First-principles data

Compound; Space group; System; Functional; Result
monoclinic Fe2Pd5(001) slab; C2/c; 3.5 Å film; PBEsol; "mean nearest-neighbor separation 2.469 angstrom; geometric slab thickness excluding atomic radii 2.879 angstrom; minimum nearest-neighbour distance 2.375 angstrom"
tetragonal LaSc5Zn4(101) slab; P4/mmm; 6.5 Å film; r2SCAN; "mean nearest-neighbor separation 2.849 angstrom; geometric slab thickness excluding atomic radii 5.665 angstrom; minimum nearest-neighbour distance 2.733 angstrom"
HfRhAs; -; (10-10) surface slab, about 11 Å thick (on the ordered crystal's own axes), with Ti for the outermost Hf; PBEsol; "mean nearest-neighbor separation 2.527 angstrom; thickness t measured between outermost atomic centres 9.870 angstrom; substituent–host NN distance in the slab 2.511 angstrom"
tetragonal TiTaIn2(110) slab; P4/mmm; 6.2 Å film; r2SCAN; "mean nearest-neighbor separation 2.923 angstrom; geometric slab thickness excluding atomic radii 4.551 angstrom; minimum nearest-neighbour distance 2.773 angstrom"
orthorhombic Nb2WMo4(100) slab; Fmm2; 7.9 Å film; r2SCAN; "mean nearest-neighbor separation 2.560 angstrom; geometric slab thickness excluding atomic radii 6.325 angstrom; minimum nearest-neighbour distance 2.413 angstrom"
Cr3C2; R-3c; (0001) surface, 4.5 Å film; PBEsol; "mean nearest-neighbor separation 1.864 angstrom; geometric slab thickness excluding atomic radii 4.101 angstrom; minimum nearest-neighbour distance 1.853 angstrom"
monoclinic Sc5S6(010) slab; C2/m; 10.9 Å film; r2SCAN; "mean nearest-neighbor separation 2.530 angstrom; geometric slab thickness excluding atomic radii 9.445 angstrom; minimum nearest-neighbour distance 2.462 angstrom"
monoclinic Zr3Se4(001) slab; C2/m; 11.8 Å film; r2SCAN; "mean nearest-neighbor separation 2.614 angstrom; geometric slab thickness excluding atomic radii 11.10 angstrom; minimum nearest-neighbour distance 2.519 angstrom"
In2Ga2STe3; R3m; (11-20) surface, 10.4 Å film; PBEsol; "mean nearest-neighbor separation 2.697 angstrom; geometric slab thickness excluding atomic radii 9.241 angstrom; minimum nearest-neighbour distance 2.276 angstrom"
trigonal Ru3Ir2Ni(11-20) slab; P3m1; 4.0 Å film; r2SCAN; "mean nearest-neighbor separation 2.432 angstrom; geometric slab thickness excluding atomic radii 2.470 angstrom; minimum nearest-neighbour distance 2.356 angstrom"
La6In2Sb; -; (10-10) surface slab, about 8 Å thick (on the ordered crystal's own axes), with Al for the outermost In; PBEsol; "mean nearest-neighbor separation 3.152 angstrom; thickness t measured between outermost atomic centres 5.423 angstrom; substituent–host NN distance in the slab 3.029 angstrom"
hexagonal Sr3PtGa3Ge2(10-10) slab; P-62m; 18.6 Å film; PBEsol; "mean nearest-neighbor separation 2.834 angstrom; geometric slab thickness excluding atomic radii 17.68 angstrom; minimum nearest-neighbour distance 2.688 angstrom"
monoclinic Zr8CN2(010) slab; C2/m; 3.8 Å film; r2SCAN; "mean nearest-neighbor separation 2.130 angstrom; geometric slab thickness excluding atomic radii 3.014 angstrom; minimum nearest-neighbour distance 2.070 angstrom"
orthorhombic BaVN3(100) slab; Cmcm; 6.4 Å film; PBEsol; "mean nearest-neighbor separation 1.770 angstrom; geometric slab thickness excluding atomic radii 5.129 angstrom; minimum nearest-neighbour distance 1.214 angstrom"
tetragonal Hf2PdCu(110) slab; P4/mmm; 6.9 Å film; r2SCAN; "mean nearest-neighbor separation 2.755 angstrom; geometric slab thickness excluding atomic radii 4.666 angstrom; minimum nearest-neighbour distance 2.678 angstrom"
cubic MgInBi(110) slab; F-43m; 7.4 Å film; r2SCAN; "mean nearest-neighbor separation 2.992 angstrom; geometric slab thickness excluding atomic radii 5.269 angstrom; minimum nearest-neighbour distance 2.893 angstrom"
monoclinic Ti3V2N4(110) slab; C2/m; 11.1 Å film; r2SCAN; "mean nearest-neighbor separation 1.962 angstrom; geometric slab thickness excluding atomic radii 10.32 angstrom; minimum nearest-neighbour distance 1.809 angstrom"
SrAg2GaSi; -; (100) surface slab, about 9 Å thick (on the ordered crystal's own axes), with Zn for the outermost Ag; PBEsol; "mean nearest-neighbor separation 2.622 angstrom; thickness t measured between outermost atomic centres 6.807 angstrom; substituent–host NN distance in the slab 2.413 angstrom"
MnAg3Se4; I-42m; (100) surface, 11.7 Å film; r2SCAN; "mean nearest-neighbor separation 2.438 angstrom; geometric slab thickness excluding atomic radii 11.65 angstrom; minimum nearest-neighbour distance 2.277 angstrom"
tetragonal NiCu2Al3(101) slab; P4/mmm; 11.2 Å film; r2SCAN; "mean nearest-neighbor separation 2.466 angstrom; geometric slab thickness excluding atomic radii 10.11 angstrom; minimum nearest-neighbour distance 2.392 angstrom"
rhombohedral CaCu2Al(11-20) slab; R3m; 8.3 Å film; r2SCAN; "mean nearest-neighbor separation 2.555 angstrom; geometric slab thickness excluding atomic radii 6.534 angstrom; minimum nearest-neighbour distance 2.406 angstrom"
tetragonal ordered Hf0.8Zr0.2C(100) slab; I4/m; 14.6 Å film; r2SCAN; "mean nearest-neighbor separation 2.238 angstrom; geometric slab thickness excluding atomic radii 13.85 angstrom; minimum nearest-neighbour distance 2.113 angstrom"
hexagonal TiPt2Ga(10-10) slab; P63/mmc; 3.6 Å film; r2SCAN; "mean nearest-neighbor separation 2.469 angstrom; geometric slab thickness excluding atomic radii 2.793 angstrom; minimum nearest-neighbour distance 2.425 angstrom"
orthorhombic Ta11Ru(001) slab; Immm; 6.9 Å film; r2SCAN; "mean nearest-neighbor separation 2.766 angstrom; geometric slab thickness excluding atomic radii 4.580 angstrom; minimum nearest-neighbour distance 2.732 angstrom"